Calculated properties

With DFT-r2SCAN, we obtain for Zr2As2SeS (Imm2) a single-crystal elastic constant C11 of 166 GPa, a single-crystal elastic constant C12 of 37.9 GPa, a single-crystal elastic constant C13 of 64.4 GPa, a single-crystal elastic constant C22 of 281 GPa, a single-crystal elastic constant C23 of 53.0 GPa and a single-crystal elastic constant C33 of 179 GPa.
Calculations on CdMg₅O₆ (C2/m, no. 12) with DFT-r2SCAN yield a single-crystal elastic constant C46 of -17.5 GPa.
Calculations on RhBaAsO₆ (P312, no. 149) with DFT-r2SCAN yield a single-crystal elastic constant C11 of 223 GPa, a single-crystal elastic constant C12 of 113 GPa, a single-crystal elastic constant C13 of 57.1 GPa, a single-crystal elastic constant C33 of 127 GPa, a single-crystal elastic constant C44 of 35.5 GPa and a single-crystal elastic constant C15 of 17.9 GPa.
With DFT-r2SCAN, we obtain for Mo₅Ti (Cmmm, no. 65) a single-crystal elastic constant C44 of 86.8 GPa, a single-crystal elastic constant C55 of 151 GPa and a single-crystal elastic constant C66 of 92.3 GPa.
Calculations on VZnO₃ (P-1, no. 2) with r2SCAN+U yield a single-crystal elastic constant C45 of 7.3 GPa, a single-crystal elastic constant C46 of -1.7 GPa and a single-crystal elastic constant C56 of -10.0 GPa.
Calculations on Hf4CoNiAs2 (Pm) with DFT-r2SCAN yield a single-crystal elastic constant C44 of 119 GPa, a single-crystal elastic constant C55 of 82.3 GPa, a single-crystal elastic constant C66 of 107 GPa, a single-crystal elastic constant C15 of -17.2 GPa, a single-crystal elastic constant C25 of 3.2 GPa and a single-crystal elastic constant C35 of -13.2 GPa.
With r2SCAN+rVV10, we obtain for MgSnSb2 (I-42d) a single-crystal elastic constant C11 of 57.7 GPa, a single-crystal elastic constant C12 of 34.0 GPa, a single-crystal elastic constant C13 of 34.6 GPa, a single-crystal elastic constant C33 of 57.1 GPa, a single-crystal elastic constant C44 of 25.0 GPa and a single-crystal elastic constant C66 of 23.1 GPa.
With r2SCAN+U, we obtain for LiCoF4 (P21/c) a single-crystal elastic constant C11 of 98.0 GPa, a single-crystal elastic constant C12 of 52.2 GPa, a single-crystal elastic constant C13 of 43.7 GPa, a single-crystal elastic constant C22 of 93.0 GPa, a single-crystal elastic constant C23 of 59.5 GPa and a single-crystal elastic constant C33 of 130 GPa.